Computed values

PBEsol run on intermetallic Ir2Ni8Zn in #12, Ag_Ir, 1 of 6 replaced finished: substitutional energy = 1.1 eV
r²SCAN+D3(BJ) run on In4Sb4Se3S in #8 finished: average electron effective mass = 0.41 m_e